At the r2SCAN level, As on the Zn site (As(Zn)) in ilmenite-type ZnSnO3 (R-3, rhombohedral) (1 in 8) shows a lattice parameter along the a axis of 5.332 Å, a unit-cell parameter c of 14.32 Å, an average nearest-neighbor distance at the 6-coordinate dopant site of 2.229 Å and a relative change in volume per atom of 3.145 %.

According to HISS, the (100) surface plane of tetragonal In2AsSb (P4/nmm, tetragonal) (11.3 Å film) has a workfunction of 4.35 eV.